DFT results

1. ScZr₅N₄ (C2/m, monoclinic): r²SCAN formation energy from the elements -1.60 eV atom⁻¹
2. Sm₂Ni₂Si₂Br (P4̄m2, tetragonal): r²SCAN formation energy from the elements -1.06 eV atom⁻¹
3. gallium orthophosphate (P2/c, monoclinic): HSE06 formation energy from the elements -2.24 eV atom⁻¹ [expt.: GaPO4 (trigonal, P3121): formation enthalpy = -1413 kJ/mol]
4. AgAlO2 (Pna21): r²SCAN formation energy from the elements -2.10 eV atom⁻¹